| Compound | Symmetry | System | Method | Peak of the defect's emission [eV] | Defect's classical barrier to capture [eV] |
|---|---|---|---|---|---|
| Sb3AsS6 | Pmc21 | Pd atom occupying a Sb lattice site | r²SCAN+rVV10, against HSE06's band edges | 0.69 | 0.33 |